Computed values

Crystal & System & Theory & Remark & Initial-state O 1s binding-energy shift (relative to its element's mean in the defect-free film) [eV] & Initial-state O 1s binding-energy shift (relative to the same atom without the defect) [eV] \\
\hline
amorphous InGaZnO$_4$ & O atom (bonded to 4 In; 2.74 Å from the defect) at an O vacancy holding one H (charge -1; as H on metal; the missing O was bonded to 1 In, 1 Ga and 1 Zn; nearest metals In at 1.8 Å, Zn at 1.9 Å, Ga at 2.1 Å, In at 2.7 Å and In at 3.5 Å) & r²SCAN & not checked against measurements; a learned potential made the glass; it may ionize in a larger cell; metals trap two of the electrons, and in HSE06 such forms are almost never as stable as charge +1; without the cell's charged background, about 0.2 eV higher per unit of positive charge; with the core hole its sign may differ & 0.00 & -0.42 \\